compound; space group; functional; result
FeCoPdNi; Pmmm; PET-OMat-S (machine-learned potential); min. optical phonon freq. at Γ (imag. as negative) 136.6 1/cm
AlBN2; P-4m2; PBE; "min. optical phonon freq. at Γ (imag. as negative) 425.7 1/cm; mean clamped-ion dielectric constant 4.825; n_avg (long-wavelength limit, mean over directions) 2.197; ne − no 0.004"